First-principles data

Formula	Space group	Case	Functional	Remark	Result
SiO2 film on Si3N4	-	Si atom (bonded to 3 O at 1.60 to 1.62 Å and 1 N at 1.69 Å; 4.2 Å from the defect's centre; 0.4 Å into the amorphous SiO2 from the interface) at interstitial O (charge 0; 0.5 Å into the amorphous Si3N4 from the interface) in a stack	HSE06	one small model of the interface	intrinsic-atomic-orbital (IAO) charge of Si (ground state) 1.73 e
amorphous mixed oxide of indium, gallium and zinc in the atomic proportions 1:1:2	-	O atom (neighbours Ga at 1.82 Å (which has 3 O), Zn at 1.96 Å (4 O), In at 2.02 Å (4 O); 2.8 Å from the defect) at an O vacancy with one H 2.2 Å away (charge 0; as H on metal; the missing O was bonded to 2 Ga and 1 Zn; the metals nearest to the vacant site are Ga at 1.9 Å, Zn at 2.5 Å, Ga at 2.7 Å, Zn at 3.1 Å and Zn at 3.2 Å)	HSE06 on r²SCAN geometries	not checked against measurements; a learned potential made the glass; this form is never the stable one in HSE06	isotropic ¹⁷O hyperfine coupling -44.3 MHz; principal ¹⁷O hyperfine value (smallest in size) -34.2 MHz; principal ¹⁷O hyperfine value (middle in size) -34.8 MHz; principal ¹⁷O hyperfine value (largest in size) -63.9 MHz
(111) facet of Y2O3 in the bixbyite structure, hydroxylated to 3.1 bridging OH per nm²	-	Cl atom (bonded to 2 Y of the surface) of reacted MoO2Cl2 (split into ClMoO2 (on O and Y) and Cl (on Y)), surface coverage 0.52 nm⁻²	HSE06 ΔSCF on r²SCAN+rVV10 geometries	its lab check passed, but had no case like this; other products may be lower	core-level Cl 2p3/2 binding energy (from the vacuum level of the adsorbate-free surface, calibrated to one measured line) 201.80 eV
gaseous CHFCl2	-	name: dichlorofluoromethane	binary-encounter-Bethe (BEB) theory on G0W0 levels//ωB97X-D3(BJ)	not checked against measurements	total electron-impact ionization cross section at 100 eV 9.43 Å²; total electron-impact ionization cross section at 200 eV 7.68 Å²; total electron-impact ionization cross section at 500 eV 4.59 Å²; total electron-impact ionization cross section at 1000 eV 2.80 Å²
rock-salt CaO with 8 Zn for Ca in 16 formula units	-	one quasi-random cell, stress-free, space group P1, pseudocubic axes a ≤ b ≤ c	PBEsol	the same calculation in r2SCAN+rVV10 missed its lab check	soft-mode frequency along a 95 cm-1; soft-mode frequency along b 71 cm-1; soft-mode frequency along c 63 cm-1; soft-mode share of the ionic permittivity along a 0.09; soft-mode share of the ionic permittivity along b 0.14; soft-mode share of the ionic permittivity along c 0.10
lanthanum-doped Hf0.25Zr0.75O2 in the polar Pca2_1 phase, La on 6.25% of cation sites with compensating V_O on 1.56% of O sites	-	fully relaxed at zero stress, one Zr23Hf7La2O63 special quasirandom structure, uniform switching path that exchanges the polar and spacer layers	r²SCAN+rVV10	-	mean travel of the anions relative to the cations 0.507 Å; effective charge of an anion over its travel -1.96 e
the reaction SiCl4* → SiCl3* + Cl* on Ni/Si-terminated NiSi(111) precovered with 1.9 (Cp) per nm²	-	1.54 nm² cell	r²SCAN+rVV10//rev-vdW-DF2	the same calculation in rev-vdW-DF2 missed its lab check on clean surfaces' barriers; the saddle is mainly another motion than the bond's breaking; the clean surface's cell may differ in width	energy of the transition state less that on the clean surface, both relative to the gas -0.18 eV
gas-phase oxidative addition Pt(acac)2 + CH3CH2I → Pt(C2H5)(acac)2I	-	acac: acetylacetonate	transition-state theory with Eckart tunneling on ωB97M-V//ωB97X-D3(BJ)	this method missed its lab check on rates; may be far slower at low pressure; backside and radical paths weren't searched	log10 of the reaction probability per collision (100 °C, high-pressure limit) -29.3; log10 of the reaction probability per collision (200 °C, high-pressure limit) -24.2; log10 of the reaction probability per collision (300 °C, high-pressure limit) -20.8; log10 of the reaction probability per collision (400 °C, high-pressure limit) -18.4
wurtzite-structure GaN containing 25 at.% beryllium and 25 at.% tin relative to total cations	-	zero stress, single Ga24Be12Sn12N48 SQS, lowest-energy unconstrained switching path found, 48 f.u. reversed	HSE06 on r²SCAN+rVV10 geometries	not checked against measurements	switching barrier 82.6 meV per formula unit
clean MgO(100)	-	N atom (bonded to 2 C and Sn, and to Mg of the surface; one of 3 alike) of intact adsorbed Sn(NMe2)4, surface coverage 0.71 nm⁻²	r²SCAN ΔSCF on r²SCAN+rVV10 geometries	not checked against measurements	core-level N 1s binding-energy shift (relative to N bonded to 2 C and Sn in gaseous Sn(NMe2)4) -0.61 eV; initial-state part of the N 1s shift (relative to N bonded to 2 C and Sn in gaseous Sn(NMe2)4) 0.34 eV; final-state (screening) part of the N 1s shift (relative to N bonded to 2 C and Sn in gaseous Sn(NMe2)4) -0.95 eV
rhombohedral Bi<sub>2</sub>Se<sub>3</sub>	R-3m	cerium at the bismuth position	r²SCAN+rVV10	-	distance from the Ce atom to its nearest neighbour, Se (charge +1) 2.86 Å; displacement of the Ce atom from the lattice site (charge +1) 0.10 Å; distance from the Ce atom to its nearest neighbour, Se (charge 0) 2.91 Å; displacement of the Ce atom from the lattice site (charge 0) 0.06 Å
cubic gallium arsenide	-	H_i–N_As, charge 0, spin 1/2, about C3v symmetry, nucleus: Ga with 4 As at 2.44 to 2.45 Å, 3.9 Å from the atom with the most spin, mean of 3 alike	DD-PBE0 on HSE06 geometries	-	net spin on the atom (in its Voronoi cell) 0.026 electrons
unmodified tungsten (110)	-	ordered monolayer of the carboxylic acid C12H25NO2 (R-COOH → RCOO* + ½ H2, R = 11-aminoundecyl), 4.72 molecules/nm², 1 per cell	rev-vdW-DF2	this kind of calculation missed its lab check; a carboxylate has bent over, and binds through its carbon too	monolayer thickness (from the uncoated surface's top atom to the molecules', not counting H) 14.3 Å
solid Au3(C5HF6N2)3 (C5HF6N2 has SMILES FC(F)(F)c1cc(C(F)(F)F)[n-]n1)	-	molecular crystal, space group P-1, 2 formula units per primitive cell	rev-vdW-DF2	-	density 3.442 g/cm³
HfF4(100)	-	ligand transfer F* + SiI4 → I* + SiFI3, which hands I to a top Hf atom (originally bonded to 6 F), 1.52 nm² cell	r²SCAN+rVV10	the product has a lower form	zero-point correction to the reaction energy (from the separated reactants to the separated products) 0.01 eV
diamond cubic silicon	-	S_Si–Ge_Si, total magnetic moment 0 μB for q = +2 and 1 μB for q = +1	HISS	the carrier changes its orbital on the way; such barriers missed their lab check, and real ones can be far lower	Marcus capture barrier (electron capture at charge +2) 0.37 eV; classical capture barrier from the configuration-coordinate curves (hole capture at charge +1) 0.68 eV; Marcus capture barrier (hole capture at charge +1) 0.27 eV
atomic C on the Si/Ti-terminated C54-TiSi2(131) surface	-	axes a < b < c, 1.4 C atoms/nm², most stable site	r²SCAN+rVV10 on rescaled rev-vdW-DF2 geometries	the same calculation in rev-vdW-DF2 missed its lab check on pure metals	adsorption energy (C taken from gaseous CH4 minus 2 H2, negative if exothermic) 1.84 eV
monoclinic ZrO2	P21/c	F on O's site next to Mg on Zr's site, charge 0, spin 1/2, on the O site with 3 Zr at a mean 2.09 Å, about C1 symmetry, nucleus: Zr with 7 O at 2.05 to 2.25 Å, 2.25 Å from the atom with the most spin	r²SCAN on HSE06 geometries	this charge is never the stable one; the isotropic part is numerically unsure by about 3 MHz; the isotropic part lacks core polarization; in a test radical the isotropic part was over 25% off the all-electron value	isotropic ⁹¹Zr hyperfine coupling a 9.63 MHz
amorphous ternary oxide containing gallium and zinc in a mole ratio of 2 to 1	-	Ga atom (neighbours O at 1.82, 1.84 and 1.91 Å; H at 1.60 Å; nearest metal Ga at 2.68 Å; 1.6 Å from the defect) at an O vacancy with two H 3.4 and 5.8 Å away (charge +2; as one H on metal and a hydroxyl; the missing O was bonded to 2 Ga and 1 Zn; the metals nearest to the vacant site are Ga at 1.7 Å, Ga at 2.0 Å, Zn at 2.2 Å, Ga at 3.3 Å and Zn at 3.4 Å)	r2SCAN	such values missed their lab check; a learned potential made the glass; includes a lasting rearrangement of the glass	quadrupole coupling C_Q of ⁷¹Ga 20.7 MHz; field-gradient asymmetry η 0.59
α-quartz germanium dioxide	-	Y_Ge center, total magnetic moment 2 μB for q = +1 and 1 μB for q = 0	HISS	it has rearranged away from the named sites; the same atoms are lower as another defect; the spin is unsure; this method missed its lab check	transition level above valence band (+1/0) 1.87 eV; transition level below conduction band (+1/0) 5.05 eV
ruthenium (Ru)	P63/mmc	Si adatom on the (0001) surface, Si in a mid-terrace hcp site, bound to 3 terrace Ru atoms, one Si per 8.1 Å of step, close-packed A step (square microfacet), unreconstructed vicinal (01-19) surface, alternating A and B steps, mean terrace width 10.5 Å	PBEsol	converged only to about 0.04 eV	change in the work function from the clean surface's -0.03 eV
As vacancy near the heterointerface of In0.5Ga0.5As grown pseudomorphically on InP(001)	-	3.7 Å deep in In0.5Ga0.5As from interface 1, site coordinated by 2 Ga and 2 In	HSE06	one site in one model; one charge is only metastable; the defect moves or rebonds away from this site; not converged with the cell's size; this method missed its lab check	transition level above valence band of In0.5Ga0.5As (-1/-3) 1.06 eV; transition level below conduction band of In0.5Ga0.5As (-1/-3) -0.54 eV; transition level above valence band of InP (-1/-3) 1.52 eV; transition level below conduction band of InP (-1/-3) -0.20 eV; transition level above valence band of In0.5Ga0.5As (-2/-3) 0.94 eV; transition level below conduction band of In0.5Ga0.5As (-2/-3) -0.43 eV
an extra H atom in amorphous Ti47N33O20	-	in one cell, at the highest saddle of the easiest endless path, with nearby atoms Ti 1.74, N 2.31, O 2.32 Å away, without zero-point energy	RPBE on rescaled r²SCAN geometries	not checked against measurements; for H in metallic glasses such barriers are mostly above the measured ones; a learned potential made the glass	activation energy of permeation (per atom, from H2 gas) 1.24 eV; activation energy of diffusion 1.67 eV
Mg1 Se8 Zn7	F-43m	K_Mg center, ordered phase of the alloy	DD-RSH-CAM	-	distance from the K atom to its nearest neighbour, Se (charge -1) 2.84 Å; displacement of the K atom from the lattice site (charge -1) 0.25 Å
4H-SiC	P63mc	Au on Si's site, 4H polytype, charge -1, spin 1, on the hexagonal site of Si, about Cs symmetry, nucleus: C with 4 Si at 1.87 to 1.89 Å, 4.78 Å from the atom with the most spin, mean of 4 alike	HSE06	the ground state is unsure	principal ¹³C hyperfine value (smallest in size) 5.16 MHz; principal ¹³C hyperfine value (middle in size) 5.29 MHz; principal ¹³C hyperfine value (largest in size) 11.9 MHz; core-polarization part of the isotropic ¹³C hyperfine coupling -2.30 MHz
pyridine adsorbed on bare GaSb(110)	-	coverage 0.63 per nm², intact	r²SCAN+rVV10	-	deformation energy of the surface 0.18 eV; deformation energy of the adsorbate 0.03 eV; interaction energy of the deformed adsorbate and surface -1.53 eV; nonlocal dispersion term of the adsorption energy -0.32 eV
HZO (HfZrO4)	Pc	V_O–La_Hf, polar orthorhombic phase, Hf and Zr in alternate (001) planes, charge -2, spin 1/2, on the O site with 2 Hf and 1 Zr at a mean 2.11 Å, about C1 symmetry, nucleus: Hf with 6 O at 2.06 to 2.27 Å, 3.36 Å from the atom with the most spin	r²SCAN on HSE06 geometries	-	net spin on the atom (in its Voronoi cell) 0.087 electrons
amorphous mixed oxide of indium, gallium and zinc in the atomic proportions 10:1:1	-	O atom (bonded to 4 In; 3.59 Å from the defect) at an O vacancy (charge +2; the missing O was bonded to 4 In; nearest metals In at 2.1 Å, In at 2.2 Å, In at 2.5 Å, In at 2.6 Å and Zn at 3.4 Å)	HSE06 on r²SCAN geometries	such values missed their lab check; a learned potential made the glass	quadrupole coupling C_Q of ¹⁷O 2.69 MHz
amorphous ternary oxide containing gallium and zinc in a mole ratio of 5 to 1	-	O atom (neighbours Ga at 1.83 Å (which has 4 O), Ga at 1.89 Å (5 O), Ga at 1.98 Å (5 O)), defect-free, quenched sample 1, rearranged to a lower-energy structure, broadened by 1 eV, energy axis aligned to the experimental ZnO peak	r²SCAN with half a core hole	not checked against measurements; a learned potential made the glass	peak cross-section of the O K-edge absorption (1st of 2 peaks) 1.19 Mb; peak cross-section of the O K-edge absorption (2nd of 2 peaks) 1.05 Mb
the gas-phase dissociation ScH(NMe2)2 → ScH(NMe2) + NMe2	-	-	PBE0-D3(BJ)//ωB97X-D3(BJ)	not checked against measurements	bond dissociation energy at 0 K 3.72 eV
CH3 on Te's site in free-standing monolayer 2H-MoTe2	-	-	dielectric-dependent range-separated hybrid r²SCAN	the same atoms are lower as another defect; such values missed their lab check	transition level above valence band (+1/0) 0.94 eV; transition level below conduction band (+1/0) 0.97 eV; transition level relative to the vacuum level (+1/0) -4.46 eV; transition level above valence band (0/-1) 1.51 eV; transition level below conduction band (0/-1) 0.39 eV; transition level relative to the vacuum level (0/-1) -3.89 eV
cubic diamond (carbon)	-	Sn_C–Be_C, lowest-energy structure taken separately for each charge	HSE06	-	transition level above the valence band top at a hydrostatic volume change of -1.5% (0/-1) 5.059 eV; transition level above the valence band top at a hydrostatic volume change of +1.5% (0/-1) 4.871 eV; transition level above the valence band top at -2% biaxial strain in the (001) plane in the most favourable orientation (0/-1) 5.041 eV; transition level above the valence band top at +2% biaxial strain in the (001) plane in the most favourable orientation (0/-1) 4.497 eV; transition level above the valence band top at -1% strain under uniaxial stress along [110] in the most favourable orientation (0/-1) 5.015 eV; transition level above the valence band top at +1% strain under uniaxial stress along [110] in the most favourable orientation (0/-1) 4.893 eV